## trigonal W2S3Te in P3m1, uniaxial strain ∥ [1-100]: -3.6%
GW (G0W0@LDA) results
calculated band-gap energy: 1.04 eV

## cubic Y3TlZnP4 (yttrium thallium zinc phosphide) in P-43m
GGA-PBE results
calculated band-gap energy: 1.06 eV

## VSnAs2Cl2 in P2/m, at 0.5 GPa
r2SCAN+rVV10 results
calculated band-gap energy: 0.00 eV

## zirconium diselenide, two-dimensional (2D) nanosheet, uniaxial ε = +2.4% along the shortest lattice translation
PBE0@PBE results
calculated band-gap energy: 1.92 eV